formula  space group  case  method  ΔE_f [eV]
Li2SiO3  #36  neutral Si vacancy (V_{Si}), 36 atoms per supercell, pure elements as reference  GGA-PBEsol  11.4